Computed values

Within DFT-r2SCAN, a neutral Li interstitial in ZnAl2O4 spinel (Fd-3m) (28-atom cell, from the pure elements) is found to have a formation energy of 3.32 eV. The neutral strontium vacancy (6-fold site) in tetragonal Sr3Hg2 (P4/mbm, tetragonal) (supercell size: 30 atoms, chemical potential limit: Sr-rich) was studied in PET-MAD-S 1.6 (machine-learned potential), where its formation energy equals 1.63 eV. Within DFT-PBE, a neutral antimony-on-arsenic antisite (site 2 of 2) in trigonal Al3AsSb2 (P3m1, trigonal) (vs. pure elements, 48 atoms/cell) (remark: doubtful) is found to have a formation energy of 0.48 eV. A neutral B interstitial in CaB6 (Pm-3m) (56-atom cell, B-rich) was studied in DFT-PBE (remark: doubtful: it includes the strain energy of another functional's geometry), where its formation energy equals 3.47 eV. The neutral cadmium vacancy in tetragonal BaCdPF (P4/nmm, tetragonal) (vs. pure elements, 32 atoms/cell) was studied in PBE+D3(BJ) (remark: doubtful: it includes the strain energy of another functional's geometry), where its formation energy equals 2.22 eV. Within MACE-MPA-0 (machine-learned potential), a neutral O vacancy (next to 1 Ga and 2 Ge) in alpha-Ga4GeO8 (C2/m) (26-atom cell, from the pure elements) is found to have a formation energy of 4.48 eV. Within DFT-PBE, a neutral Si interstitial in SiGe (Cm) (36-atom cell, Si-rich) (remark: doubtful) is found to have a formation energy of 3.35 eV. Within MACE-MPA-0 (machine-learned potential), the neutral oxygen vacancy (site 1 of 2) in tetragonal HfZrSi2O8 (I-4, tetragonal) (vs. pure elements, 24 atoms/cell) is found to have a formation energy of 5.79 eV.